With hybrid DFT (HSE06), we obtain for SnSi2O6 in C222 (P2 atomic arrangement with 67% mixed pairs) (remark: doubtful: it includes the strain energy of another functional's geometry) an energy measured from that of the C222 ordering with an unlike-pair fraction of 67% of 16.86 meV per atom.